Simulation summary

PBEsol gives a neutral In vacancy (site 2 of 2) in ScIn3N4 in P4/mmm (under -3% of biaxial strain in the (001) plane, 32-atom cell) (remark: doubtful: the moment doesn't fit the electron count, so bands are partly filled on this k-mesh) a net spin moment of the cell of 0.578 μB and a largest spin moment on one atom of 0.049 μB. HSE06 predicts that a neutral Rb interstitial (Rb_i) in RbMg2AsSe in I-4m2, No. 119 (-1% biaxial strain in the (001) plane of the ordered structure, 25-atom supercell) (remark: doubtful) has a net spin moment of the cell of 0.000 μB and a largest spin moment on one atom of 0.000 μB. LDA gives N at the O position (N_O) (site 2 of 4) in ordered Hf0.5Zr0.5O2 in Pc, No. 7 (x_N = 12.5%) a net spin moment of the cell of 1 μB and a largest spin moment on one atom of 0.578 μB. PBE gives a neutral vacant Mg site (Va_Mg) in orthorhombic MgSiN2 (periodic cell with 32 atoms) a net spin moment of the cell of 2 μB and a largest spin moment on one atom of 0.294 μB. PBEsol predicts that Si substituting for P in MoPO5 in P4/n (1 in 4) has a net spin moment of the cell of 2.999 μB and a largest spin moment on one atom of 0.606 μB. vdW-DF2 gives a neutral vacant Si site (Va_Si) (site 2 of 3) in a sheet of Si3H (periodic cell with 32 atoms) (remark: doubtful) a net spin moment of the cell of 0.143 μB and a largest spin moment on one atom of 0.025 μB. MS2 predicts that a neutral vacant As site (Va_As) (site 2 of 7) in In5Al2As7 in Cm, No. 8 (periodic cell with 42 atoms) (remark: doubtful: the moment doesn't fit the electron count, so bands are partly filled on this k-mesh) has a net spin moment of the cell of 0.543 μB and a largest spin moment on one atom of 0.057 μB. PBEsol gives Al at the Si position (Al_Si) in willemite-II Si3N4 in I-43d, No. 220 (1 of 24 replaced) a net spin moment of the cell of 1 μB and a largest spin moment on one atom of 0.050 μB. PBE gives a neutral vacant P site (Va_P) in 2H-AlP (periodic cell with 36 atoms) (remark: doubtful) a net spin moment of the cell of 0.258 μB and a largest spin moment on one atom of 0.013 μB. LAK predicts that I at the S position (I_S) (next to 1 Pt and 2 Zr) in a sheet of ZrPtS2Se2 (x_I = 25%) has a net spin moment of the cell of 1 μB and a largest spin moment on one atom of 0.307 μB. r2SCAN gives a neutral vacant Al site (Va_Al) in ZnGaAlO4 in Imma, No. 74 (periodic cell with 28 atoms) a net spin moment of the cell of 3 μB and a largest spin moment on one atom of 0.412 μB. PBE+U gives Cd at the Cu position (Cd_Cu) in Cu2O in Pn-3m, No. 224 (1 of 16 replaced) (remark: doubtful) a net spin moment of the cell of 0.000 μB and a largest spin moment on one atom of 0.000 μB. vdW-DF predicts that Al substituting for Cd in spinel CdCr2O4 in Fd-3m (1 in 4) (remark: doubtful: the moment doesn't fit the electron count, so bands are partly filled on this k-mesh) has a net spin moment of the cell of 24.09 μB and a largest spin moment on one atom of 2.861 μB. LDA predicts that a neutral vacant In site (Va_In) (site 3 of 4) in Sc3In4GaBAl3N12 in P3, No. 143 (periodic cell with 24 atoms) has a net spin moment of the cell of 3 μB and a largest spin moment on one atom of 0.563 μB. PBEsol gives a neutral vacant N site (Va_N) (next to 3 Si) in ZrSi5N8 in I-4, No. 82 (periodic cell with 28 atoms) a net spin moment of the cell of 1 μB and a largest spin moment on one atom of 0.075 μB. r2SCAN predicts that a neutral vacant Al site (Va_Al) (site 1 of 3) in Al2O3 in R-3, No. 148 (periodic cell with 40 atoms) has a net spin moment of the cell of 3 μB and a largest spin moment on one atom of 0.320 μB. PBEsol predicts that a neutral Ga-on-As antisite (Ga_As) in Al2GaP2As in Imm2, No. 44 (periodic cell with 30 atoms) (remark: doubtful: the moment doesn't fit the electron count, so bands are partly filled on this k-mesh) has a net spin moment of the cell of 0.642 μB and a largest spin moment on one atom of 0.091 μB. PBEsol gives vanadium at the Ti position in ordered Hf0.25Zr0.5Ti0.25O2 in I-4, No. 82 (1 of 4 replaced) a net spin moment of the cell of 0.998 μB and a largest spin moment on one atom of 0.909 μB. r²SCAN+rVV10 gives P at the Te position (P_Te) in CrSiTe3 in R-3, No. 148 (1 of 18 replaced) a net spin moment of the cell of 17 μB and a largest spin moment on one atom of 3.130 μB. r²SCAN+rVV10 predicts that Bi at the Mn position (Bi_Mn) in MnAl2O4 spinel (1 of 8 replaced) has a net spin moment of the cell of 4 μB and a largest spin moment on one atom of 3.921 μB. HSE06 gives Al at the Zn position (Al_Zn) (site 5 of 5) in HgZn5S3Se3 in P3m1, No. 156 (x_Al = 20%) (remark: doubtful) a net spin moment of the cell of 0.256 μB and a largest spin moment on one atom of 0.062 μB. LDA predicts that Sb at the Te position (Sb_Te) (site 4 of 7) in ordered W0.25Mo0.75Se0.25Te1.75 in P3m1, No. 156 (x_Sb = 14.3%) (remark: doubtful) has a net spin moment of the cell of 0.000 μB and a largest spin moment on one atom of 0.000 μB. PBEsol gives Ga substituting for Si (site 1 of 4) in SiO2 in P1 (1 in 8) a net spin moment of the cell of 1 μB and a largest spin moment on one atom of 0.212 μB. PBE gives I at the Se position (I_Se) in MnSe in R-3m, No. 166 (1 of 14 replaced) (remark: doubtful) a net spin moment of the cell of 0.002 μB and a largest spin moment on one atom of 4.146 μB.